DFT results

CuMoTi [P4/nmm], (001) surface, top layer Cu, then Cu and, on the other side, top layer Ti, then Mo by r²SCAN => surface energy γ̄ (mean of top and bottom surfaces) 2.17 J m⁻², azimuthally averaged mean surface stress (tensile > 0) 1.4 N/m
TaGa5La3O14 [P321], (11-21) surface, top layer a half-occupied layer of O, then O by r²SCAN => vacuum work function 4.1 eV
ordered CdSe0.5S0.5 [P3m1] by r²SCAN+rVV10 => mean atomic volume 27 Å³/atom
indium gallium zinc oxide [P2/m], vacancy–hafnium complex (Va(O)–Hf(In)), ordered alloy structure by HSE => association energy for Fermi level at the valence band maximum (positive = bound) -0.44 eV, association energy for Fermi level in the middle of the gap (positive = bound) -0.44 eV, association energy for Fermi level at the conduction band minimum (positive = bound) -0.33 eV, association energy for neutral defects (positive = bound) -0.33 eV
ZrY2CaO6 [R3], magnesium replacing yttrium, 3a (0, 0, 0.22), allowed μi giving the lowest defect ΔHf by r²SCAN with HSE06 band edges => charge-state +2 formation energy (EF at the VB maximum) 0.70 eV, charge-state 0 formation energy (EF at the VB maximum) 1.94 eV, charge-state -1 formation energy (EF at the VB maximum) 3.37 eV
BeHgS2 [Pna2_1], lanthanum replacing mercury by HSE => (+/−) transition level above the valence band 2.42 eV, (+/−) transition level below the conduction band 0.16 eV
orthorhombic monostrontium ruthenate, dilute Cr impurity by r²SCAN (remark: it replaces Ru; with a chemical potential of -1.27 eV for the replaced atom) => solution energy referenced to the solute's elemental chemical potential -4.88 eV
C40 tantalum disilicide [P6_222], dilute Co impurity by r²SCAN (remark: it replaces Si; with a chemical potential of -0.22 eV for the replaced atom) => solution energy referenced to the solute's elemental chemical potential 0.86 eV
HgIn2Se3 [C2/m] by r²SCAN+rVV10 => exfoliation energy per unit area 11.8 meV/Å^2, E_exfol/atom 42 meV/atom, ionisation energy I of the free-standing layer 5.74 eV
ordered CdSe0.25S0.75 [R3m], neodymium replacing cadmium, crystallographic site 3a located at 0, 0, 0.5 by r²SCAN+rVV10 with HSE06 band edges (remark: 4f levels left out) => (+/0) donor level above the valence band 1.69 eV, (+/0) donor level below the conduction band 0.02 eV
VO2(M1) [P21/c], (001) surface, ending in 2 O over V by r²SCAN => surface energy 0.9 J m⁻²
TeSe5 [C2], (100) surface, top layer 2 Se, then TeSe, from the bulk band edges by r²SCAN+rVV10 => electron affinity χ 4.3 eV